{"formula": "e + In(O₂CH) → In+ + O₂CH- + e (ion-pair production, gas phase)", "xc": "CCSD(T)//ωB97X-D3(BJ)", "remark": "not checked against measurements", "thermodynamic threshold (T = 0 K) [eV]": 6.79}
{"formula": "gas-phase dissociative ionization e⁻ + LaCl2(OMe) → LaCl2 + OCH3⁺ (rearranged) + 2 e⁻", "xc": "PBE0-D3(BJ)//ωB97X-D3(BJ)", "remark": "not checked against measurements", "thermodynamic threshold (T = 0 K) [eV]": 12.14}
{"formula": "gas-phase dissociative electron attachment e⁻ + ZnH(OSiMe3) → ZnH⁻ + OSiMe3", "xc": "ωB97M-V//ωB97X-D3(BJ)", "remark": "not checked against measurements", "thermodynamic threshold (T = 0 K) [eV]": 3.75}
{"formula": "gas-phase DI process e⁻ + MoOCl(NH₂) → 2e⁻ + MoOCl⁺ + NH₂", "xc": "CCSD(T)//ωB97X-D3(BJ)", "remark": "not checked against measurements; some of this molecule's thresholds have a large triples correction; a ground state's spin is unsure", "thermodynamic threshold (T = 0 K) [eV]": 12.03}
{"formula": "the gas-phase ion-pair formation e⁻ + SiF2(OMe) → SiF2⁻ + OCH3⁺ (rearranged) + e⁻", "xc": "B2GP-PLYP-D3(BJ)//ωB97X-D3(BJ)", "remark": "not checked against measurements", "thermodynamic threshold (T = 0 K) [eV]": 9.82}
{"formula": "gas-phase negative ion formation via e⁻ + AlBr₂I → AlBrI + Br⁻", "xc": "B2GP-PLYP-D3(BJ)//ωB97X-D3(BJ)", "remark": "not checked against measurements", "thermodynamic threshold (T = 0 K) [eV]": 0.87}
{"formula": "gas-phase DEA channel ReO₃(NH₂) + e⁻ → ReO₃ + NH₂⁻", "xc": "PBE0-D3(BJ)//ωB97X-D3(BJ)", "remark": "not checked against measurements", "thermodynamic threshold (T = 0 K) [eV]": 3.47}
{"formula": "gas-phase dissociative electron attachment e⁻ + Hguan → (CH3)2CHNHC(N(CH3)2)NC(CH3)2⁻ + H", "case": "parent molecule: N,N'-diisopropyl-N'',N''-dimethylguanidine", "xc": "PBE0-D3(BJ)//ωB97X-D3(BJ)", "remark": "not checked against measurements", "thermodynamic threshold (T = 0 K) [eV]": 3.64}
{"formula": "the gas-phase dissociative ionization e⁻ + SiF3O → SiF3 + O⁺ + 2 e⁻", "xc": "CCSD(T)//ωB97X-D3(BJ)", "remark": "not checked against measurements", "thermodynamic threshold (T = 0 K) [eV]": 18.44}
{"formula": "the gas-phase dissociative electron attachment e⁻ + TaCl(NMe2) → Ta(NMe2)⁻ + Cl", "xc": "r2SCAN-D4//ωB97X-D3(BJ)", "remark": "not checked against measurements; a ground state's spin is unsure", "thermodynamic threshold (T = 0 K) [eV]": 4.97}
{"formula": "reaction SnCl₂(NH₂)₂(g) + e⁻ → SnCl₂(NH₂)⁺(g) + NH₂⁻(g) + e⁻", "xc": "ωB97M-V//ωB97X-D3(BJ)", "remark": "not checked against measurements", "thermodynamic threshold (T = 0 K) [eV]": 10.37}
{"formula": "O atom elimination from PdOCl upon gas-phase electron capture to leave the PdCl⁻ anion", "xc": "PBE0-D3(BJ)//ωB97X-D3(BJ)", "remark": "not checked against measurements", "thermodynamic threshold (T = 0 K) [eV]": 0.66}
{"formula": "gas-phase dissociative ionization e⁻ + Zr(NH2)2(NMe2) → Zr(NH2)2 + NMe2⁺ + 2 e⁻", "xc": "ωB97M-V//ωB97X-D3(BJ)", "remark": "not checked against measurements; a ground state's spin is unsure; spin-contaminated; the ion is taken intact, though it has a lower isomer", "thermodynamic threshold (T = 0 K) [eV]": 12.78}
{"formula": "the gas-phase dissociative ionization e⁻ + BH2Br → BH2⁺ + Br + 2 e⁻", "xc": "PBE0-D3(BJ)//ωB97X-D3(BJ)", "remark": "not checked against measurements", "thermodynamic threshold (T = 0 K) [eV]": 12.97}
{"formula": "the gas-phase dissociative electron attachment e⁻ + Rh(PF3)3 → Rh(PF3)2 + PF3⁻", "xc": "PBE0-D3(BJ)//ωB97X-D3(BJ)", "remark": "not checked against measurements", "thermodynamic threshold (T = 0 K) [eV]": 1.61}
{"formula": "the gas-phase dissociative electron attachment e⁻ + CF3CH=CHCF3 → CF3CHCH + CF3⁻", "case": "parent molecule: (E)-1,1,1,4,4,4-hexafluoro-2-butene", "xc": "PBE0-D3(BJ)//ωB97X-D3(BJ)", "remark": "not checked against measurements", "thermodynamic threshold (T = 0 K) [eV]": 2.99}